Simulation summary

orthorhombic perovskite lanthanum indium oxide, In-site Re, 1/8 substitution by r2SCAN+rVV10 → net spin magnetic moment per cell 2 μB
tetragonal Fe6Co (space group I4/mmm, no. 139) by PBEsol → density of states N(E) averaged over approximately EF ± 0.2 eV 0.809 states/eV per atom, spin polarisation near the Fermi level 33.61 %, Voigt–Reuss–Hill shear modulus 100.2 GPa, E_Hill 260.4 GPa, elastic tensor component C11 314.8 GPa, elastic tensor component C12 164.9 GPa
orthorhombic CsAgSe4 (010) (space group P2_12_12_1, no. 19), 8.9 Å thick by PBEsol → average nearest-neighbor distance 2.596 Å, separation of the film's two opposite outermost atomic planes 7.339 Å
trigonal KV2Br6 (space group P-31m, no. 162) by HSE06 → net spin moment 0.56 μB/atom
monoclinic La2YLuO6 (space group P2_1/c, no. 14), neutral Y on the Lu site, calculated in a cell of 40 atoms by HSE06 → average outward relaxation of the first-neighbor shell around the defect 0.024 Å, maximum host-atom displacement 0.032 Å
ZrTiSn, (001)-oriented slab, ~8 Å thick, indexed on the ordered crystal's axes, outermost Sn replaced by Ga by HSE12 (remark: doubtful: this k-mesh is coarse for a metal) → workfunction 3.47 eV
Nb4Co3Rh (space group Fmm2) by PBEsol+DMFT → largest long-lived d-shell local moment in the paramagnetic state 0.269 μB, maximum instantaneous local moment of a d shell 1.746 μB, effective mass enhancement 1.323
rhombohedral RhFeNi2O6 (space group R3, no. 146), Rh-site Pd, 1/4 substitution by r²SCAN → cell parameter a 4.990 Å, c-axis length 13.58 Å, mean dopant-site bond length (CN = 6) 2.007 Å, atomic volume change ΔΩ/Ω0 0.392 %
monoclinic Co3NiCu2 (space group Pm, no. 6) by EAM (force field) → Voigt–Reuss–Hill shear modulus 66.37 GPa, E_Hill 175.1 GPa, Poisson's ratio (Voigt–Reuss–Hill average) 0.319, isotropic aggregate VP 5.307 km s⁻¹, polycrystalline transverse sound velocity 2.734 km s⁻¹, θD from elastic constants 406.2 K
orthorhombic SrAu2SiSe4 (100) (space group I222, no. 23), 16.4 Å thick by HISS → E_vac − E_VBM 5.86 eV
orthorhombic Y4ZnGa3 (100) (space group Imm2, no. 44), 9.9 Å thick by HSE06 → density of states N(E) averaged over approximately EF ± 0.2 eV 0.631 states/eV per atom
PbCl2 (space group Fm-3m) by DSH → calculated widest band gap in the vicinity of the Fermi level 5.204 eV, calculated HOMO-LUMO gap 5.204 eV; vs lab value: PbCl2 (orthorhombic, Pnma): band gap 4.86 eV (5 K, from n=1 and n=2 excitons, assumed hydrogenic, exciton series)
trigonal Ta4W2Mo3 (10-10) (space group P-3m1, no. 164), 7.8 Å thick by PBEsol → density of states N(E) averaged over approximately EF ± 0.2 eV 0.913 states/eV per atom
trigonal In2AlN3 (space group P-3m1, no. 164) by mTASK → calculated electronic band gap 2.04 eV
rhombohedral Zr4CuC2N (space group R-3m, no. 166) by r²SCAN → density of states N(E) averaged over approximately EF ± 0.2 eV 0.514 states/eV per atom
Ca3Ag2Ge4 (space group C2/m), Ga substituting for Ge (3-fold site), 1 in 12 by PBEsol → substitutional energy 0.01 eV